DFT results

crystal; symmetry; case; functional; strain energy per atom [meV/atom]; uniaxial stress (tension positive) [GPa]
Sc5Cu4Al; P4/mmm; +3% uniaxial strain along [100]; PET-OMat-S (machine-learned potential); 2.895; 1.762